Calculated properties

LaPdCuZn [No. 160] ((0001) in-plane biaxial strain of -1%) was studied in hybrid DFT (HSE06), where its density of states N(E) averaged over approximately EF ± 0.2 eV equals 0.473 states/eV per atom, its avg. Fermi velocity vF equals 5.918 10⁵ m/s, its total energy per atom referenced to zero strain equals 2.110 meV atom⁻¹ and its average in-plane stress (tensile positive) equals -1.539 GPa. Within DFT-PBEsol, BaZnGa2 [Cmcm] is found to have a ΔHf of -0.3 eV/atom. ZrV6Mn2 [No. 12] was studied in rVV10, where its density of states N(E) averaged over approximately EF ± 0.2 eV equals 1.098 states/eV per atom. Within PET-OMat-S (machine-learned potential), In3Te4 [No. 12] is found to have a minimum optical phonon frequency ω_min at the Γ point (imaginary modes negative) of 27.07 1/cm. Within rev-vdW-DF2, In4Ga2Se5S [No. 156] (at a pressure of 4 GPa) is found to have a mean atomic volume of 25 Å3/atom. Within DFT (r2SCAN), scheelite-type SrZnF4 ((100) in-plane biaxial strain of +1.5%, no out-of-plane cell relaxation) is found to have an average nearest-neighbour interatomic distance of 2.027 Å, a shortest center-to-vertex distance in the Sr coordination polyhedron of 2.498 Å and a maximum distance from Sr to its first-shell neighbors of 2.540 Å. TaRu [No. 123] was studied in DFT (LDA), where its density of states N(E) averaged over approximately EF ± 0.2 eV equals 1.008 states/eV per atom and its avg. Fermi velocity vF equals 4.816 10⁵ m/s. Within DFT (LDA), Ga5As2P3 [No. 119] (remark: doubtful: it includes the strain energy of another functional's geometry) is found to have a ΔHf of -0.4 eV/atom. MoCo4Pt [No. 216] was studied in DFT (LDA), where its ΔHf equals -0.1 eV/atom. Within MACE-MPA-0 (machine-learned potential), Sc6Zn7 [No. 166] is found to have an elastic tensor component C44 of 31.30 GPa, a polycrystalline Poisson's ratio ν (Hill average) of 0.294, a longitudinal wave velocity of the polycrystalline aggregate of 4.593 km/s, a transverse sound velocity vt of the polycrystalline aggregate of 2.481 km/s and a θD^el of 313.0 K. Ta6CuP2 [P-62m] was studied in DFT-PBEsol, where its density of states N(E) averaged over approximately EF ± 0.2 eV equals 0.712 states/eV per atom. Within MACE-MPA-0 (machine-learned potential), HfMo3W2N6 [No. 156] (remark: without LO-TO splitting) is found to have a highest-frequency Γ mode without LO–TO splitting of 595 1/cm. LaYSn2Sb2O12 [No. 157] ((0001) in-plane biaxial strain of +0.75%) was studied in DFT-PBEsol, where its mean atomic volume equals 14 Å3/atom. Cs2CaMn2Te4 [No. 12] was studied in PET-OMat-S (machine-learned potential) (remark: not the ground state; without LO-TO splitting), where its highest-frequency Γ mode without LO–TO splitting equals 209 1/cm. PtCo2PdNi4 [No. 115] was studied in EAM (force field), where its minimum optical phonon frequency ω_min at the Γ point (imaginary modes negative) equals 101.5 1/cm. Mn2Fe3Co2Pt [C2/m] was studied in DFT (LDA), where its magnetization M equals 2.2 Bohr magnetons per atom. Within DFT (LDA), Ru3Ge [No. 225] is found to have a mean atomic volume of 13 Å3/atom. InGaCl6 [No. 5] was studied in TM, where its median optical excitation energy equals 8.764 eV. Ni7Ga3 [No. 12] was studied in DFT-PBEsol, where its avg. NN distance at the Ni site (14 neighbors) equals 2.635 Å. Within DFT (LDA), YLuCl2Br4 [No. 5] ((001) in-plane biaxial strain of +1.5%) is found to have a calculated minimum direct band gap of 4.026 eV. Within r²SCAN+rVV10, VCo4Ga3 [No. 65] (ordered Cmmm structure with 42% unlike-atom pairs) is found to have a magnetization M of 0.3 Bohr magnetons per atom. Within HSE06+D3(BJ), TiNbTe [No. 129] (cell parameters taken from TiNbSe) is found to have a density of states N(E) averaged over approximately EF ± 0.2 eV of 0.546 states/eV per atom. Within GFN1-xTB (tight binding), B3N2P [No. 42] (at a pressure of 3 GPa) is found to have a calculated minimum direct band gap of 0.856 eV. Within MACE-MPA-0 (machine-learned potential), V12Cu3Ni [No. 139] is found to have a mean atomic volume of 13 Å3/atom. Within HSE06+BSE, Rb2MgMnF6 [No. 123] (remark: not the ground state) is found to have a lowest direct exciton binding energy of 1.994 eV and an index of refraction at 589 nm (excitons included) of 1.472. Within DFT (r2SCAN), LiIrSn2O6 [No. 146] is found to have a calculated electronic band gap of 0.6 eV. Na2MnSnS4 [No. 82] was studied in DFT (r2SCAN), where its largest on-site spin moment equals 4.345 μ_B and its median optical excitation energy equals 6.296 eV. Within DFT-PBEsol, Ca3Mg3In2Ga [P-62m] (remark: doubtful) is found to have a density of states N(E) averaged over approximately EF ± 0.2 eV of 0.527 states/eV per atom. Tl2Ag2SeS [P4mm] was studied in DFT (r2SCAN), where its mean atomic volume equals 25 Å3/atom. Sr2ZrO2Se2 [No. 139] was studied in SevenNet-0 (machine-learned potential), where its GH equals 32.66 GPa, its E_VRH equals 84.13 GPa, its elastic tensor component C11 equals 163.7 GPa, its elastic tensor component C12 equals 71.03 GPa, its elastic tensor component C13 equals 23.90 GPa and its elastic tensor component C33 equals 83.48 GPa. Within TASK, PbZn2Se2Te [No. 156] is found to have a hole effective mass (harmonic mean over directions) of 0.539 m_e. HfFe4Zr [F-43m] (+1% uniaxial strain along [001]) was studied in r²SCAN+rVV10, where its magnetization M equals 1.2 Bohr magnetons per atom.